Simulation summary

When the MoSi2(10-11) surface reaction MoCl3* → MoCl2* + Cl* (hexagonal crystal structure, Si-terminated slab) is calculated with rev-vdW-DF2 (remark: this method missed its lab check; the surface itself rearranges; no saddle, as the path falls straight to the products), the energy of the proposed path's top above the adsorbed reactant is 0.29 eV. We ran PBE0-D3(BJ) on the gas-phase reaction CH2CHCHCHCCH → CH2CCHCHCCH + H and found that its reaction enthalpy at 298 K is 379.2 kJ/mol and its reaction entropy at 298 K and 1 bar is 123 J/(mol K). When gas-phase negative ion formation via e⁻ + MoF3Cl2 → MoF3Cl + Cl⁻ is calculated with CCSD(T)//ωB97X-D3(BJ) (remark: not checked against measurements; some of this molecule's thresholds have a large triples correction), the thermochemical threshold energy at 0 K is -1.08 eV. When the aqueous equilibrium [Sn(H2O)5]²⁺ + C2H2N3⁻ ⇌ [Sn(C2H3N3)(OH)(H2O)2]⁺ + 2 H2O (ligand, in any protonation state: 1,2,4-triazole) is calculated with r2SCAN-D4/SMD//B3LYP-D4 with no outer waters (remark: the same calculation in ωB97M-V/SMD missed its lab check; the method's mean absolute error on like measurements is 8.8 log units), the log10 of the binding constant at 25 °C is 15.9.